{"compound": "monoclinic Ga4AlP2N3", "space_group": "Cm", "method": "SevenNet-0 (machine-learned potential)", "incompressibility [GPa]": 75}
{"compound": "monoclinic WMo2S6", "space_group": "Cm", "system": "2D sheet, 4 layers", "method": "optB88-vdW", "remark": "doubtful", "electron affinity (EA) [eV]": 4.42}
{"compound": "trigonal TaNbC2", "space_group": "P-3m1", "system": "Mo_{Nb} defect, 1 in 8", "method": "PBE", "energy of substitution [eV]": 1.09}
{"compound": "TiSSe", "system": "Br_{Se} defect in a sheet, 14.3% Br", "method": "PBEsol", "remark": "doubtful", "WF [eV]": 5.20}
{"compound": "wurtzite BP", "system": "Si_{P} defect, 1 in 18", "method": "PBE", "a-axis lattice constant [Å]": 3.201, "unit cell dimension c [Å]": 5.322, "doped-site bond distance d_avg, averaged over the 4 nearest neighbours [Å]": 2.023, "relative change in mean atomic volume [%]": 0.324}
{"compound": "LuScSbBi", "system": "(11-20)-oriented slab, about 9 Å thick, with P for the outermost Bi", "method": "HSEsol", "electron affinity (EA) [eV]": 3.78}
{"compound": "trigonal Hf2ZrCN2", "space_group": "P3m1", "system": "neutral V_{Hf} defect (next to 3 C and 3 N), 24-atom cell, from the pure elements", "method": "BLYP", "remark": "doubtful: it includes the strain energy of another functional's geometry", "E_f [eV]": 3.47}
{"compound": "Ti3Ag", "space_group": "P63/mmc", "system": "neutral Ti interstitial, 24-atom cell", "method": "PBEsol", "D(E) averaged from about 0.4 eV below to about 0.4 eV above EF [states/eV per atom]": 1.256}
{"compound": "rhombohedral LiFe6Ge4", "space_group": "R-3m", "system": "(0001) face, 19.1 Å film", "method": "r2SCAN+rVV10", "computed Eg [eV]": 0.00}
{"compound": "tetragonal YCuAs2", "space_group": "P4/nmm", "method": "r2SCAN", "D(E) averaged from about 0.2 eV below to about 0.2 eV above EF [states/eV per atom]": 0.227}
{"compound": "anatase (TiO2)", "method": "PBE+U", "computed Eg^dir [eV]": 3.089, "measured": "smallest direct gap = 3.5 eV (anatase)"}
{"compound": "orthorhombic Ba7Ga4As9", "space_group": "Pmmn", "system": "neutral Ba_{i} defect, 40-atom cell", "method": "PBEsol", "max. displacement of host atoms [Å]": 0.913}
{"compound": "monoclinic InCu3O2", "space_group": "P2", "system": "(100) face, 13.7 Å film", "method": "PBE", "WF [eV]": 4.04}
{"compound": "Bi2S3", "system": "Sb_{S} defect (3-fold site) in a sheet, 1 in 18", "method": "r2SCAN", "remark": "doubtful", "ionization potential (IP) [eV]": 5.76}
{"compound": "orthorhombic Li2AgAlN2", "space_group": "Pmn2_1", "system": "(100) face, 4.8 Å film", "method": "LDA", "remark": "doubtful: the cells may differ in a second way, such as a distortion that only some of them made, so their differences needn't come from the stated change", "electron affinity (EA) [eV]": 2.98}
{"compound": "orthorhombic Sn2Pb2SSe2Te", "space_group": "Pmmm", "method": "PET-OMat-S (machine-learned potential)", "incompressibility [GPa]": 46}
{"compound": "NiCdZnSn", "space_group": "P3m1", "system": "(11-20) surface, 6.3 Å film", "method": "PBE", "remark": "doubtful", "D(E) averaged from about 0.2 eV below to about 0.2 eV above EF [states/eV per atom]": 0.569}
{"compound": "CdHgS2", "system": "(11-20) film, about 8 Å thick", "method": "PBE", "electron affinity (EA) [eV]": 4.33}
{"compound": "antifluorite Mg2Ge", "space_group": "Fm-3m", "system": "(111) surface, 11.1 Å film", "method": "PBEsol+D3(BJ)", "ionization potential (IP) [eV]": 2.92}
{"compound": "SiGeO4", "space_group": "P21", "system": "(100) surface, 4.4 Å film", "method": "HSEsol", "computed Eg [eV]": 6.15}
{"compound": "monoclinic Si7C3", "space_group": "Cm", "system": "neutral V_{C} defect (site 3 of 3), 30-atom cell", "method": "PBE", "D(E) averaged from about 0.4 eV below to about 0.4 eV above EF [states/eV per atom]": 0.196}
{"compound": "trigonal Hf2SSe2Te", "space_group": "P3m1", "system": "Cl_{S} defect, under +1.2% of biaxial strain in the (0001) plane (on the ordered crystal's own axes), 1 in 4", "method": "rSCAN", "remark": "doubtful", "D(E) averaged from about 0.4 eV below to about 0.4 eV above EF [states/eV per atom]": 0.237}
{"compound": "cubic SnSi3Ge4", "space_group": "P-43m", "system": "Sb_{Si} defect, 1 in 12", "method": "PBEsol", "a-axis lattice constant [Å]": 5.730, "doped-site bond distance d_avg, averaged over the 4 nearest neighbours [Å]": 2.663, "relative change in mean atomic volume [%]": 2.210}
{"compound": "trigonal In3As2Sb", "space_group": "P3m1", "system": "neutral V_{As} defect (site 2 of 4), 36-atom cell, from the pure elements", "method": "LDA", "remark": "doubtful: it includes the strain energy of another functional's geometry", "E_f [eV]": 2.67}
{"compound": "trigonal GaBP2", "space_group": "P3m1", "system": "(11-20) face, 5.3 Å film", "method": "PBE", "mean NN distance [Å]": 2.038, "distance between the top and bottom atomic planes of the slab [Å]": 4.088, "shortest interatomic distance d_min [Å]": 1.901}
{"compound": "α-quartz GeO2", "space_group": "P3221", "system": "(0001) surface, 5.8 Å film", "method": "PBE0@PBE", "ionization potential (IP) [eV]": 9.99}
{"compound": "rhombohedral In3GaN4", "space_group": "R3m", "system": "(11-20) face, 8.6 Å film", "method": "PBEsol", "computed Eg^dir [eV]": 0.490}
{"compound": "hexagonal PtCu", "space_group": "P-6m2", "system": "(11-20) face, 8.2 Å film", "method": "optB88-vdW", "WF [eV]": 5.25}
{"compound": "tetragonal PtNiCuAl3", "space_group": "I4/mmm", "system": "neutral V_{Cu} defect, 24-atom cell", "method": "PBEsol", "mean radial shift ⟨Δr⟩ of the defect's first neighbours (negative if inward) [Å]": -0.037, "max. displacement of host atoms [Å]": 0.086}
{"compound": "Co2TiSnO6", "space_group": "R3", "method": "PBEsol", "crystal density [g/cm^3]": 5.979, "mean NN distance [Å]": 1.963, "a-axis lattice constant [Å]": 5.126, "unit cell dimension c [Å]": 13.93, "average bond length from Co to its 6 closest atoms [Å]": 2.076}
{"compound": "rhombohedral GeSb2STe3", "space_group": "R3m", "method": "rev-vdW-DF2", "a-axis lattice constant [Å]": 4.191, "unit cell dimension c [Å]": 39.84, "crystal density [g/cm^3]": 6.009, "mean NN distance [Å]": 2.899, "average spacing between adjacent layers [Å]": 13.28}
{"compound": "rhombohedral Mo3WS4Se4", "space_group": "R3m", "method": "rVV10", "computed Eg^dir [eV]": 1.482}